First-principles data

[PET-OMat-S (machine-learned potential)] AlBNAs (space group #160): formation energy = -0.57 eV per atom
[LDA] ScGe2SbTe5 (space group P3m1) (remark: doubtful: it includes the strain energy of another functional's geometry): formation energy = -0.40 eV per atom
[optB88-vdW] Cu₂NiPb (space group #225): formation energy = 0.29 eV per atom
[LDA] Sr₂TiRuO₆ (space group #123): formation energy = -2.94 eV per atom
[PBE] BaSn₃O₄, 2D form (remark: doubtful: it includes the strain energy of another functional's geometry): formation energy = -1.50 eV per atom
[PBE+U] YV₂F₁₁ (space group #140): formation energy = -3.39 eV per atom
[r2SCAN] zirconium orthogermanate (space group #123): formation energy = -2.25 eV per atom
[PBE] ScGaAlInO₆ (space group #146): formation energy = -2.39 eV per atom
[PBEsol] CuAu-ordered GaAlN₂: formation energy = -1.01 eV per atom
[PBE] aluminum orthotantalate (space group #13) (remark: doubtful: it includes the strain energy of another functional's geometry): formation energy = -2.87 eV per atom
[MACE-MPA-0 (machine-learned potential)] RuCuGa₄ (space group #47): formation energy = -0.17 eV per atom
[PBEsol] PbSiGe₂ (space group #156): formation energy = 0.27 eV per atom